formula & symmetry & method & atomic volume [A^3/atom] \\
\hline
Cu3Ge & Pm-3m & DFT-HSE06 & 12.8 \\